Computed values

## Ge<sub>4</sub>Se<sub>3</sub>S [P-1, triclinic], Bi dopant on a Ge site, an ordered alloy, on the 2i site with 1 S + 2 Se neighbours at a mean 2.53 Å
r2SCAN+rVV10 with HSE06 band edges results
remark: this method missed its lab check
most positive thermodynamically stable charge state: 1 e
lowest stable charge state: -1 e

## reaction Ru(C6H6)(chd)* + O* → Ru(cyclo[CCHCHCHCHCH])(chd)* + OH* on Ru(0001) precovered with 7.5 O per nm², 1.59 nm² cell, chd: 1,3-cyclohexadiene
r2SCAN+rVV10//rev-vdW-DF2 results
remark: the same calculation in rev-vdW-DF2 missed its lab check on clean surfaces' barriers; a lower path, on which other bonds change too, may exist; the clean surface's cell may differ in width
coverage-induced shift of the transition-state energy from its clean-surface value, both relative to the gas phase: 1.38 eV

## clean NiSi(010) (Pnma setting, b the shortest axis), surface Ni atom (bonded to 4 Si, and to 2 C of the adsorbate; 0.1 Å above the adsorbate-free surface's top heavy atom) beside intact adsorbed Ru(EtCp)2, coverage 0.44 per nm²
r2SCAN on r2SCAN+rVV10 geometries results
remark: the thin slab distorts; the surface is metastable, as it has a lower form; partly dissociated, with a bond stretched by over 18%
initial-state Bader charge of Ni (no core hole): -0.37 e
QTAIM charge of Ni in the presence of the core hole, including the hole's charge: -0.01 e

## gaseous ZnMe(SiCl3), name: methyl(trichlorosilyl)zinc
binary-encounter-Bethe (BEB) theory on G0W0 levels//ωB97X-D3(BJ) results
remark: not checked against measurements
total EI cross section (10 eV): 0.0543 Å²
total EI cross section (12 eV): 0.481 Å²
total EI cross section (15 eV): 2.84 Å²
total EI cross section (20 eV): 7.47 Å²
total EI cross section (30 eV): 13.6 Å²
total EI cross section (50 eV): 18.3 Å²

## isolated Cu adatom on Al(111) with 25% Zr in the top layer
PBEsol results
remark: not checked against measurements; the adatom is metastable, as it's lower once it enters or rearranges the surface; the added element's arrangement is assumed
lowest hopping diffusion barrier: 0.098 eV

## amorphous In-Ga mixed oxide with a molar In-to-Ga ratio of 1:5, O atom (bonded to 2 In and 2 Ga; 3.24 Å from the defect) at interstitial H (charge -1; as H on metal; nearest metals Ga at 1.6 Å, Ga at 2.1 Å, In at 2.9 Å, Ga at 3.0 Å and Ga at 3.0 Å)
r2SCAN results
remark: not checked against measurements; a learned potential made the glass; usually not the lowest form at this charge; without the cell's charged background, about 0.2 eV higher per unit of positive charge; with the core hole its sign may differ
initial-state chemical shift of the O 1s binding energy from its mean in the defect-free film: 0.38 eV
defect-induced initial-state shift in the O 1s binding energy of the same atom: 0.07 eV

## gaseous SiMe3(CF3), name: trimethyl(trifluoromethyl)silane
G0W0@ωB97X-D3(BJ)//ωB97X-D3(BJ) results
remark: not checked against measurements
binding energy of occupied level 13, counted from the highest, with levels of like energy grouped: 22.6 eV
binding energy of occupied level 14, counted from the highest, with levels of like energy grouped: 22.8 eV
binding energy of occupied level 15, counted from the highest, with levels of like energy grouped: 23.7 eV
binding energy of occupied level 16, counted from the highest, with levels of like energy grouped: 37.6 eV
binding energy of occupied level 17, counted from the highest, with levels of like energy grouped: 40.0 eV

## diamond cubic Si [Fd-3m, cubic], pair made of H at an interstitial site and a substitutional S atom, charge 0, spin 1/2, about C3v symmetry, nucleus: Si with 4 Si at 2.36 to 2.37 Å, 5.91 Å from the atom with the most spin, mean of 6 alike
HSE06 results
remark: the cell is far too small for this state
Voronoi spin population of the atom: 0.009 electrons
local s-channel spin population (PAW-sphere projection): 0.002 electrons
net p-electron spin within the atom's projector augmented-wave sphere: 0.002 electrons

## amorphous phase of In-Ga-Zn-O with 1:3:6 cation stoichiometry, Zn atom (with a share of the trapped electrons; neighbours O at 1.95, 2.15 and 2.17 Å; nearest metal Zn at 2.40 Å; 1.77 Å from the defect) at an O vacancy holding one H (charge -1; as H on metal; the missing O was bonded to 4 Zn; nearest metals Zn at 1.6 Å, Zn at 1.8 Å, Zn at 1.8 Å, Zn at 2.3 Å and Zn at 3.1 Å)
r2SCAN ΔSCF results
remark: not checked against measurements; a learned potential made the glass; metals trap two of the electrons, and in HSE06 such forms are almost never as stable as charge +1; without the cell's charged background, about 0.2 eV higher per unit of positive charge
zinc 2p core-level binding energy minus its mean value in the film without defects: 0.18 eV

## Pb<sub>2</sub>ZrTiO<sub>6</sub> (lead zirconium titanium oxide) [R3m, rhombohedral], Fe dopant on a Pb site, on the 3a site with 9 O neighbours at a mean 2.77 Å
DD-RSH-CAM results
remark: a lower state may be missing; this method missed its lab check on levels
emission FWHM at 300 K for electron capture in charge state +1: 0.62 eV

## gas-phase ligand-exchange reaction GeH(CH<sub>2</sub>CH<sub>3</sub>)<sub>3</sub> + Zn(C<sub>2</sub>H<sub>5</sub>)<sub>2</sub> → Ge(CH<sub>2</sub>CH<sub>3</sub>)<sub>4</sub> + ZnH(C<sub>2</sub>H<sub>5</sub>)
transition-state theory with Eckart tunneling on PBE0-D3(BJ)//ωB97X-D3(BJ) results
remark: not checked against measurements
log10 of the high-pressure-limit rate constant (cm³ molecule⁻¹ s⁻¹) at 100 °C: -35.0
log10 of the high-pressure-limit rate constant (cm³ molecule⁻¹ s⁻¹) at 200 °C: -31.0
log10 of the high-pressure-limit rate constant (cm³ molecule⁻¹ s⁻¹) at 300 °C: -28.4
log10 of the high-pressure-limit rate constant (cm³ molecule⁻¹ s⁻¹) at 400 °C: -26.5

## MgZnO<sub>2</sub> (magnesium zinc oxide) [Pmc2<sub>1</sub>, orthorhombic], B at an interstitial site, an ordered alloy
r2SCAN results
d<sub>NN</sub>(B–O) at q = +3: 1.39 Å
d<sub>NN</sub>(B–O) at q = +1: 1.36 Å

## the reaction HI* → H* + I* on Rh(111) precovered with 1.9 (MeCp) per nm², 1.57 nm² cell
harmonic transition-state theory on optB88-vdW//rev-vdW-DF2 results
remark: the same calculation in rev-vdW-DF2 missed its lab check on clean surfaces' barriers; a bond is so stretched that an adsorbate may be little more than its pieces; includes a transfer of charge that depends on the cell, and is probably overstated; the saddle is mainly another motion than the bond's breaking
base-10 logarithm of the forward reaction rate constant in s⁻¹ at 200 °C: 10.9
base-10 logarithm of the forward reaction rate constant in s⁻¹ at 300 °C: 11.2
base-10 logarithm of the forward reaction rate constant in s⁻¹ at 400 °C: 11.4

## bare GaN(10-10), reaction H2 → H* + H* (dissociative adsorption), 0.99 nm² cell
ωB97M-V//r2SCAN+rVV10 results
remark: r2SCAN+rVV10 missed its lab check on barriers
activation barrier from the adsorbed state: 0.24 eV
relative energy of the transition state (zero = separated reactants): 0.06 eV
energy barrier of the reverse step: 1.58 eV
energetic span δE, max(E<sub>j</sub> − E<sub>i</sub>) with state j after state i: 0.24 eV

## adsorbed-state conversion of Hf(NH<sub>3</sub>)Cl<sub>2</sub> into Hf(HCl)(NH<sub>2</sub>)Cl on (100)-oriented HfN with hafnium/nitrogen surface termination
RPBE//rev-vdW-DF2 results
remark: this method puts whole depositions too far uphill
reaction energy E<sub>rxn</sub>, non-interacting separate adsorbates: 1.56 eV

## cubic (B1) Al<sub>0.67</sub>Sc<sub>0.33</sub>N with 8.33% cation-site Si and 8.33% anion-site C substitution, stress-free, one quasi-random Al28Sc16Si4C4N44 cell
HSE06 on r2SCAN+rVV10 geometries results
remark: the same calculation in r2SCAN+rVV10 missed its lab check
total energy relative to the wurtzite structure: 204.1 meV per formula unit

## amorphous phase of In-Ga-Zn-O with 1:2:1 cation stoichiometry, Zn atom (bonded to 4 O at 1.93 to 1.98 Å) (the lower in coupling of 2 such), defect-free, quenched sample 7
LAK on r2SCAN geometries results
remark: such values missed their lab check; a learned potential made the glass
C_Q (e²qQ/h) of ⁶⁷Zn: -15.4 MHz

## o-HfO<sub>2</sub> [Pca2<sub>1</sub>, orthorhombic], pair made of an Y dopant on a Hf site and a Ta dopant on a Hf site, charge +1, spin 1/2, about C1 symmetry
PBEsol on HSE06 geometries results
remark: the electron may be partly the host's own
total hafnium spin population: -0.03 electrons
total oxygen spin population: 1.03 electrons
total tantalum spin population: 0.00 electrons
total yttrium spin population: 0.00 electrons

## Zn/Mo co-doped tetragonal ZrO<sub>2</sub> (P42/nmc) with 6.25% Zn and 6.25% Mo on the cation sites, stress-free, one quasi-random Zr28Zn2Mo2O64 cell
HSE06 results
remark: not checked against measurements; the tetragonal cell is distorted, and is tetragonal only on average
minimum pseudocubic lattice parameter: 5.077 Å
intermediate pseudocubic lattice parameter: 5.098 Å
longest pseudocubic lattice constant: 5.214 Å

## amorphous In-Zn mixed oxide with a molar In-to-Zn ratio of 5:1, O atom (bonded to 4 In; 3.55 Å from the defect) (the lower in coupling of 2 such) at interstitial H (charge -1; as H on metal; nearest metals In at 1.8 Å, Zn at 1.9 Å, In at 2.8 Å, Zn at 2.9 Å and In at 2.9 Å)
r2SCAN results
remark: such values missed their lab check; a learned potential made the glass; usually not the lowest form at this charge
¹⁷O quadrupolar coupling constant C_Q: 1.06 MHz
EFG asymmetry parameter η: 0.35

## GaAl<sub>3</sub>P<sub>4</sub> (gallium aluminum phosphide) [P-43m, cubic], Na dopant on a Ga site, an ordered alloy
r2SCAN with HSE06 band edges + a polaron self-interaction correction results
remark: may be too deep; a charge may not be stable
charge-state transition level (-/2-) referenced to the VBM: 1.08 eV
charge-state transition level (-/2-) under the CBM: 1.23 eV

## interstitial O near the interface of amorphous HfO2 on monolayer WS2, 0.1 Å into the monolayer WS2 from interface 1, bonded to 1 S at charge 0, bonded to 1 H + 1 Hf at charge -2
HISS results
remark: one site in one model; a metastable level in HSE06; the same calculation in HSE06 missed its lab check
CTL (0/-1) referenced to the VBM of single-layer WS<sub>2</sub>: 2.01 eV

## polar Pca2₁ ZrO<sub>2</sub> with cation-site fractions of 3.12% Ba and 6.25% Nb, stress-free, one quasi-random Zr29Nb2BaO64 cell, uniform polarization reversal with the polar and spacer layers swapping roles
PBEsol results
remark: not checked against measurements; the band's highest image may be no saddle
ΔE<sub>sw</sub> (switching barrier): 34.1 meV per formula unit

## fluorinated (111) surface of cubic bixbyite Y<sub>2</sub>O<sub>3</sub> with 3.1 bridging F atoms per nm², C atom (in C2H3O2; bonded to 3 H and C) of reacted acetic acid (split into C2H3O2 (on Y) and H (on O)), coverage 0.52 per nm²
r2SCAN ΔSCF on r2SCAN+rVV10 geometries results
remark: not checked against measurements; other products may be lower
ΔE<sub>B</sub>(C 1s) relative to C coordinated by 3 H and one C in AcOH gas: -1.16 eV
initial-state C 1s binding energy shift with respect to C bound to 3 H and another C in gaseous AcOH: -0.12 eV
core-hole screening contribution to the C 1s binding energy shift with respect to C bound to 3 H and another C in gaseous AcOH: -1.04 eV

## rearranged form of fluorinated β-Ga2O3(010), with terminal F and bridging F, recoil ejection of O from the surface, kick along the outward normal to the O atom, which has 4 O-Ga bonds to the surface and lies 3.01 Å below the highest atom, 1.37 nm² cell at 0 K, one trajectory after a recoil of 11.9 eV
r2SCAN molecular dynamics results
normal translational energy E<sub>n</sub> of O at time 62.15 fs: 1.07 eV
normal translational energy E<sub>n</sub> of O at time 74.59 fs: 1.00 eV
normal translational energy E<sub>n</sub> of O at time 89.99 fs: 0.94 eV

## gas-phase protolysis WHCp2(OH) + H2O → WCp2(OH)2 + H2
ωB97M-V//ωB97X-D3(BJ) results
Eckart κ(T) for the highest transition state at T = 100 °C: 1.4
Eckart κ(T) for the highest transition state at T = 200 °C: 1.2
Eckart κ(T) for the highest transition state at T = 300 °C: 1.2
Eckart κ(T) for the highest transition state at T = 400 °C: 1.1

## zinc-blende GaSb [F-43m], interstitial Mg, charge +2, no free-carrier scattering
PBEsol (partly with r2SCAN force constants) + T-matrix and Boltzmann transport results
remark: the same calculation in r2SCAN missed its lab check on dopants that give free carriers; the defect's scattering is probably a little low; the host's gap nearly or wholly closes in this functional
number density of defects degrading the 300 K lattice thermal conductivity by 10%: 3.3e+19 cm^-3
number density of defects degrading the 300 K lattice thermal conductivity by 50%: 6.1e+20 cm^-3

## silicon-doped AlSb (F-43m) with a dopant concentration of 5.4×10²⁰ atoms/cm³ (3.12% of the antimony replaced), periodic array of neutral dopants, at the undoped r2SCAN+rVV10 lattice, no spin-orbit coupling
r2SCAN results
remark: not checked against measurements
conduction band energy at the L point with respect to the CBM in the pristine host: 0.229 eV
Δ(E<sub>L</sub> − E<sub>c</sub>) of the L conduction valley on doping: 0.000 eV
Γ-valley offset from the conduction band edge in the undoped material: 0.626 eV
doping-induced shift of the Γ valley relative to the conduction band edge: -0.004 eV

## wurtzite AlN [P63mc], Li on Al's site next to Si on Al's site, charge 0, spin 1/2, about C1 symmetry, nucleus: Si with 4 N at 1.71 to 1.80 Å, part of the defect, 3.78 Å from the atom with the most spin
PBEsol on HSE06 geometries results
remark: the isotropic part lacks core polarization
Si-29 contact hyperfine constant: 1.22 MHz
anisotropic ²⁹Si hyperfine constant b (A∥ = a + 2b): -0.20 MHz

## monolayer GaS on a polar monolayer of α-In2Se3, 2×2 on √3×√3 cells, rotated by 30°, the polar layer strained to fit, the polar layer's dipole away from GaS, which lies on its sixfold side
rev-vdW-DF2 results
remark: not checked against measurements; sensitive to the choice of valence shells
E<sub>b</sub>: 12.82 meV/Å^2
interlayer distance between facing atomic planes: 3.340 Å

## amorphous In-Zn mixed oxide with a molar In-to-Zn ratio of 2:1, O atom (bonded to 3 In and 1 Zn; 3.66 Å from the defect) at an O vacancy (charge 0; the missing O was bonded to 3 In; nearest metals In at 1.6 Å, In at 2.0 Å, In at 2.1 Å, Zn at 3.6 Å and Zn at 3.6 Å)
HSE06 on r2SCAN geometries results
remark: such values missed their lab check; a learned potential made the glass
¹⁷O quadrupolar coupling constant C_Q: 2.22 MHz

## a parallel bilayer of GaSe in AbbA AbbA stacking, under a vertical pressure of 1 GPa, sites lettered from the bottom, anions in capitals
r2SCAN+rVV10 results
remark: not checked against measurements
ΔE/ΔH relative to the AbbA BccB stacking: 114.60 meV per unit cell
interlayer distance between facing atomic planes: 3.746 Å